- amorphous Al2O3 with 7.2 OH per nm², reaction C11H19O2* + H2 → Hthd + H* at a full inhibitor layer of 2,2,6,6-tetramethyl-3,5-heptanedione (enol) (bound by Hthd + OH* → C11H19O2* + H2O; 1.8 per nm²), 1.11 nm² cell, gas at 10 Pa: transition-state theory on HSE06-D3(BJ)//r2SCAN+rVV10 (remark: r2SCAN+rVV10 missed its lab check on layers' densities and losses; a higher saddle may lie on the way; crowded by its periodic images; one patch of a glass that a learned potential made; the slab has a lower form) log10 of the net rate per site in s⁻¹, ignoring competing reactions (150 °C) -21.0, log10 of the net rate per site in s⁻¹, ignoring competing reactions (250 °C) -16.0, log10 of the net rate per site in s⁻¹, ignoring competing reactions (350 °C) -13.0, log10 of the net rate per site in s⁻¹, ignoring competing reactions (450 °C) -10.8
- bare TiN(100) surface, reaction [C6H5S]* + Mo(CO)6 → [C6H5S]Mo(CO)5* + CO at a full inhibitor layer of benzenethiol (bound by PhSH → C6H5S* + ½ H2; 2.8 per nm²), 1.78 nm² supercell, gas pressure 10 Pa: transition-state theory on r2SCAN+rVV10 (remark: not checked against measurements; an unconfirmed saddle; its electronic state is in doubt; the separated products may be too high; with estimated vibrations) log10 of the net rate per site in s⁻¹, ignoring competing reactions (150 °C) -9.8, log10 of the net rate per site in s⁻¹, ignoring competing reactions (250 °C) -8.3, log10 of the net rate per site in s⁻¹, ignoring competing reactions (350 °C) -7.2
- amorphous MoO₃ with 4.1 OH/nm² (model of the native oxide on Mo), reaction Ru(tmm)(CO)3 → Ru(tmm)(CO)2* + CO (Ru(tmm)(CO)3 = tricarbonyl(trimethylenemethane)ruthenium) at a full inhibitor layer of butylphosphonic acid (bound by BuPO3H2 + OH* → PC4H10O3* + H2O; 3.4 per nm²), less one molecule per cell,, 1.46 nm² supercell, gas pressure 10 Pa: transition-state theory on HSE06-D3(BJ)//r2SCAN+rVV10 (remark: not checked against measurements; a structure isn't fully relaxed; from a constrained structure, not a true saddle; one patch of a glass that a learned potential made; the reference layer relaxed to a lower form; with estimated vibrations) log10 of the net rate per site in s⁻¹, ignoring competing reactions (150 °C) -22.9, log10 of the net rate per site in s⁻¹, ignoring competing reactions (250 °C) -18.5, log10 of the net rate per site in s⁻¹, ignoring competing reactions (350 °C) -15.4
- amorphous SiO2 with 4.1 OH per nm², reaction [C4H12NSi]* + RuCpEt(CO)2 → [C4H12NSi]Ru(C5H5)Et(CO)* + CO (RuCpEt(CO)2 = dicarbonyl(cyclopentadienyl)(ethyl)ruthenium) at a full inhibitor layer of bis(dimethylamino)dimethylsilane (bound by SiMe2(NMe2)2 + H* → SiC4H12N* + C2H7N; 2.1 per nm²), less one molecule per cell,, 1.45 nm² cell, gas at 10 Pa: transition-state theory on r2SCAN+rVV10 (remark: not checked against measurements; an unconfirmed saddle; one patch of a glass that a learned potential made; the reference layer relaxed to a lower form; the slab has a lower form; with estimated vibrations) log10 of the net rate per site in s⁻¹, ignoring competing reactions (150 °C) -23.3, log10 of the net rate per site in s⁻¹, ignoring competing reactions (250 °C) -19.1, log10 of the net rate per site in s⁻¹, ignoring competing reactions (350 °C) -16.2
- clean copper (111) surface, reaction C8H18O3P* + H2 → OctPO3H2 + H* at a full inhibitor layer of octylphosphonic acid (bound by OctPO3H2 → PC8H18O3* + ½ H2; 5.4 per nm²), 1.48 nm² supercell, gas pressure 10 Pa: transition-state theory on optB88-vdW//r2SCAN+rVV10 (remark: r2SCAN+rVV10 missed its lab check on layers' densities and losses; a higher saddle may lie on the way; other bonds change too) log10 of the net rate per site in s⁻¹, ignoring competing reactions (150 °C) -10.6, log10 of the net rate per site in s⁻¹, ignoring competing reactions (250 °C) -7.5, log10 of the net rate per site in s⁻¹, ignoring competing reactions (350 °C) -5.9, log10 of the net rate per site in s⁻¹, ignoring competing reactions (450 °C) -4.7
- amorphous TiO2 with 4.1 OH per nm², reaction O-H* + HfCl4 → O-HfCl3* + HCl at a full inhibitor layer of trimethoxy(propyl)silane (bound by Si(nPr)(OMe)3 + H* → SiC5H13O2* + CH4O; 2.0 per nm²), 1.46 nm² cell, gas at 10 Pa: transition-state theory on r2SCAN+rVV10 (remark: not checked against measurements; from a constrained structure, not a true saddle; one patch of a glass that a learned potential made; the rate leaves out the wait in a deeper state, so may be far too fast; the top may be a constrained point on the way into the layer; with estimated vibrations) log10 of the net rate per site in s⁻¹, ignoring competing reactions (250 °C) 3.6, log10 of the net rate per site in s⁻¹, ignoring competing reactions (350 °C) 3.6
- clean ruthenium (0001) surface, reaction [C6H5N]H* + Rh(acac)3 → [C6H5N]Rh(acac)2* + Hacac (Rh(acac)3 = tris(acetylacetonato)rhodium) at a full inhibitor layer of aniline (bound by aniline → C6H6N* + ½ H2; 1.9 per nm²), 1.57 nm² supercell, gas pressure 10 Pa: transition-state theory on optB88-vdW//r2SCAN+rVV10 (remark: not checked against measurements; the top may be a constrained point on the way into the layer; with estimated vibrations) log10 of the net rate per site in s⁻¹, ignoring competing reactions (150 °C) -6.6, log10 of the net rate per site in s⁻¹, ignoring competing reactions (250 °C) -6.5, log10 of the net rate per site in s⁻¹, ignoring competing reactions (350 °C) -6.3
- amorphous HfO₂ with 6.7×10¹⁴ OH/cm², reaction [C8H11O2Si]* + HfCp(NMe2)3 → NMe2* + [C8H11O2Si]Hf(C5H5)(NMe2)2* (HfCp(NMe2)3 = (cyclopentadienyl)tris(dimethylamido)hafnium) at a full inhibitor layer of trimethoxy(phenyl)silane (bound by SiPh(OMe)3 + H* → SiC8H11O2* + CH4O; 2.5 per nm²), 1.19 nm² supercell, gas pressure 10 Pa: transition-state theory on ωB97M-V//r2SCAN+rVV10 (remark: not checked against measurements; from a constrained structure, not a true saddle; one patch of a glass that a learned potential made; the final products' energy is unknown; with estimated vibrations) log10 of the net rate per site in s⁻¹, ignoring competing reactions (150 °C) -42.1, log10 of the net rate per site in s⁻¹, ignoring competing reactions (250 °C) -35.4, log10 of the net rate per site in s⁻¹, ignoring competing reactions (350 °C) -30.9
- (3 OH + 1 H₂O) per 4 top Ga atoms on GaN(0001), reaction O-H* + Hf(NMe2)4 → O-Hf(NMe2)3* + HNMe2 (with further changes of bonds; Hf(NMe2)4 = tetrakis(dimethylamido)hafnium), 1.05 nm² supercell, gas pressure 10 Pa: transition-state theory on optB88-vdW//r2SCAN+rVV10 (remark: r2SCAN+rVV10 missed its lab check on sticking probabilities; a lower path may exist; a lower, reacted state exists; other bonds change too; the polar slab has an unscreened field; the slab has a lower form) log10 of the net rate per site in s⁻¹, ignoring competing reactions (150 °C) 3.6, log10 of the net rate per site in s⁻¹, ignoring competing reactions (250 °C) 1.9, log10 of the net rate per site in s⁻¹, ignoring competing reactions (350 °C) 0.6, log10 of the net rate per site in s⁻¹, ignoring competing reactions (450 °C) -0.3
- native oxide of Co metal (wurtzite CoO(0001) model, 5.7 bridging OH groups per nm²), reaction Ru(EtCp)2 → C14H17Ru* + H* (by C-H scission, and then H2O leaves to the gas; Ru(EtCp)2 = bis(ethylcyclopentadienyl)ruthenium) at a full inhibitor layer of 3-hexyne (bound by hexyne + H* → C6H11*; 2.8 per nm²), less one molecule per cell,, 1.40 nm² supercell, gas pressure 10 Pa: transition-state theory on HSE06-D3(BJ)//r2SCAN+rVV10 (remark: not checked against measurements; with estimated vibrations) log10 of the net rate per site in s⁻¹, ignoring competing reactions (150 °C) -11.7, log10 of the net rate per site in s⁻¹, ignoring competing reactions (250 °C) -8.9, log10 of the net rate per site in s⁻¹, ignoring competing reactions (350 °C) -7.1
- Si(100)-(2×1), with one H on each dimer atom, carrying the product of Si-H* + Ru(tmm)(CO)3 → Si-Ru(CO)3(tmm·H)*, reaction Ru(CO)3(tmm·H)* + H2 → Ru(CO)2(tmm·H)(H2)* + CO, 1.18 nm² supercell, gas pressure 10 Pa: transition-state theory on HSE06-D3(BJ)//r2SCAN+rVV10 (remark: not checked against measurements; from a constrained structure, not a true saddle; the precursor's own reaction is doubtful; with estimated vibrations) log10 of the net rate per site in s⁻¹, ignoring competing reactions (150 °C) -12.8, log10 of the net rate per site in s⁻¹, ignoring competing reactions (250 °C) -9.7, log10 of the net rate per site in s⁻¹, ignoring competing reactions (350 °C) -7.6, log10 of the net rate per site in s⁻¹, ignoring competing reactions (450 °C) -6.1
- amorphous WO3 with 4.1 OH per nm² (a model of tungsten's native oxide), reaction O-H* + HfCl4 → O-HfCl3* + HCl at a full inhibitor layer of 3-hexyne (bound by hexyne + H* → C6H11*; 2.7 per nm²), 1.46 nm² cell, gas at 10 Pa: transition-state theory on r2SCAN+rVV10 (remark: not checked against measurements; from a constrained structure, not a true saddle; one patch of a glass that a learned potential made; the products lie above the transition state; the separated products may be too high; with estimated vibrations) log10 of the net rate per site in s⁻¹, ignoring competing reactions (150 °C) -6.7, log10 of the net rate per site in s⁻¹, ignoring competing reactions (250 °C) -5.4, log10 of the net rate per site in s⁻¹, ignoring competing reactions (350 °C) -4.6
- clean molybdenum (110) surface, reaction CoCp(CO)2 → Co(C5H5)(CO)* + CO* (CoCp(CO)2 = dicarbonyl(cyclopentadienyl)cobalt), 1.12 nm² supercell, gas pressure 10 Pa: transition-state theory on r2SCAN+rVV10 (remark: this method missed its lab check on sticking probabilities; a structure isn't fully relaxed; the adsorbed molecule has a nearly broken bond; the product can fall back, so it assumes a further step that takes 1 s) log10 of the net rate per site in s⁻¹, ignoring competing reactions (150 °C) 0.6, log10 of the net rate per site in s⁻¹, ignoring competing reactions (250 °C) 0.6, log10 of the net rate per site in s⁻¹, ignoring competing reactions (350 °C) 0.7, log10 of the net rate per site in s⁻¹, ignoring competing reactions (450 °C) 0.7
- bare W(110), reaction MoOCl4 → MoOCl3* + Cl* at a full inhibitor layer of aniline (bound by aniline → C6H6N* + ½ H2; 2.7 per nm²), less one molecule per cell,, 1.48 nm² cell, gas at 10 Pa: transition-state theory on optB88-vdW//r2SCAN+rVV10 (remark: not checked against measurements; from a constrained structure, not a true saddle; the product can fall back, so it assumes a further step that takes 1 s; with estimated vibrations) log10 of the net rate per site in s⁻¹, ignoring competing reactions (250 °C) -1.1, log10 of the net rate per site in s⁻¹, ignoring competing reactions (400 °C) -0.9, log10 of the net rate per site in s⁻¹, ignoring competing reactions (550 °C) -0.7
- amorphous Si₃N₄ with 4.3 × 10¹⁴ F/cm² and 4.3 × 10¹⁴ NH/cm², reaction Ru(dmbd)(CO)3 → Ru(dmbd)(CO)2* + CO (Ru(dmbd)(CO)3 = tricarbonyl(2,3-dimethylbutadiene)ruthenium), 1.16 nm² supercell, gas pressure 10 Pa: transition-state theory on ωB97M-V//r2SCAN+rVV10 (remark: r2SCAN+rVV10 missed its lab check on sticking probabilities; a higher saddle may lie on the way; an unconfirmed saddle; an upper limit; its edge-sharing tetrahedra may be unusually reactive; one patch of a glass that a learned potential made; the slab has a lower form) log10 of the net rate per site in s⁻¹, ignoring competing reactions (150 °C) -9.5, log10 of the net rate per site in s⁻¹, ignoring competing reactions (250 °C) -7.8, log10 of the net rate per site in s⁻¹, ignoring competing reactions (350 °C) -6.6, log10 of the net rate per site in s⁻¹, ignoring competing reactions (450 °C) -5.8
- Si₀.₅Ge₀.₅(100)-(2×1) slab with one H adsorbed on each atom of the surface dimers, reaction Si-H* + SiH3Cl → Si-Cl* + SiH4, 1.22 nm² supercell, gas pressure 10 Pa: transition-state theory on rev-vdW-DF2//r2SCAN+rVV10 (remark: this method missed its lab check on sticking probabilities; one random arrangement of the alloy; with estimated vibrations) log10 of the net rate per site in s⁻¹, ignoring competing reactions (150 °C) -14.7, log10 of the net rate per site in s⁻¹, ignoring competing reactions (250 °C) -11.6, log10 of the net rate per site in s⁻¹, ignoring competing reactions (350 °C) -9.5, log10 of the net rate per site in s⁻¹, ignoring competing reactions (450 °C) -8.0
- hydroxylated monoclinic ZrO2(-111), with 4.5 bridging OH per nm², reaction MoCl5 → MoCl4* + Cl* at a full inhibitor layer of acetylacetone (enol) (bound by Hacac + OH* → C5H7O2* + H2O; 3.0 per nm²), 1.33 nm² cell, gas at 10 Pa: transition-state theory on HSE06-D3(BJ)//r2SCAN+rVV10 (remark: not checked against measurements; from a constrained structure, not a true saddle; the adsorbed precursor is ionized, so this holds only at about one per cell; the inhibitors move aside, over an unknown barrier; the product can fall back, so it assumes a further step that takes 1 s; the top may be a constrained point on the way into the layer; with estimated vibrations) log10 of the net rate per site in s⁻¹, ignoring competing reactions (250 °C) -11.4
- theta-TaN(0001), NH-terminated, with NH filling all sites of the next N layer, reaction N-H* + Hf(NMe2)4 → N-Hf(NMe2)3* + HNMe2 (Hf(NMe2)4 = tetrakis(dimethylamido)hafnium), 0.89 nm² supercell, gas pressure 10 Pa: transition-state theory on rev-vdW-DF2//r2SCAN+rVV10 (remark: this method missed its lab check on sticking probabilities; a structure isn't fully relaxed; crowded by its periodic images; its electronic state is in doubt) log10 of the net rate per site in s⁻¹, ignoring competing reactions (150 °C) -8.6, log10 of the net rate per site in s⁻¹, ignoring competing reactions (250 °C) -8.4, log10 of the net rate per site in s⁻¹, ignoring competing reactions (350 °C) -8.2, log10 of the net rate per site in s⁻¹, ignoring competing reactions (450 °C) -8.0
- CoSi₂(111) terminating in a Si-Co-Si sandwich layer, without adsorbates, reaction aniline → C6H6N* + H* (by C-H scission), 1.10 nm² supercell, gas pressure 10 Pa: transition-state theory on r2SCAN+rVV10 (remark: this method missed its lab check on sticking probabilities; assumes that the H is carried off) log10 of the net rate per site in s⁻¹, ignoring competing reactions (150 °C) 4.0, log10 of the net rate per site in s⁻¹, ignoring competing reactions (250 °C) 3.5, log10 of the net rate per site in s⁻¹, ignoring competing reactions (350 °C) 2.8, log10 of the net rate per site in s⁻¹, ignoring competing reactions (450 °C) 2.2
- bare Co(0001), reaction HfCp2Me2 → Hf(C5H5)2Me* + Me* (HfCp2Me2 = bis(cyclopentadienyl)dimethylhafnium), 0.84 nm² cell, gas at 10 Pa: transition-state theory on rev-vdW-DF2//r2SCAN+rVV10 (remark: this method missed its lab check on sticking probabilities; an approximate top, which may be no true saddle; crowded by its periodic images; the product can fall back, so it assumes a further step that takes 1 s; with estimated vibrations) log10 of the net rate per site in s⁻¹, ignoring competing reactions (150 °C) 3.1, log10 of the net rate per site in s⁻¹, ignoring competing reactions (250 °C) -0.6, log10 of the net rate per site in s⁻¹, ignoring competing reactions (350 °C) -3.1, log10 of the net rate per site in s⁻¹, ignoring competing reactions (450 °C) -4.8